{"compound": "V4CN3", "space_group": "Cmmm", "method": "LDA", "average volume per atom [Å³/atom]": 8.4}